Calculated properties

Compound & Symmetry & Case & Method & Result \\
\hline
monoclinic CaGe₂O₅ & - & under biaxial strain of +2% in the (001) plane & r2SCAN & computed lowest direct band-gap energy E_dir 3.261 eV \\
RbH₂PO₃S & Cm, No. 8 & - & r2SCAN & enthalpy of formation -1.66 eV per atom \\
In₂Al₅P₃As₄ & R3m, No. 160 & -4.5% strain along the [0001] axis, no transverse cell relaxation & MACE-MPA-0+D3(BJ) (machine-learned potential) & E_strained − E_unstrained 22.39 meV/atom; uniaxial tensile stress (negative in compression) -6.955 GPa \\
zirconium germanate & I4₁/amd, No. 141 & under biaxial strain of -1% in the (001) plane & r2SCAN & E_strained − E_unstrained 2.686 meV/atom; avg. in-plane stress (+ = tension) -3.715 GPa \\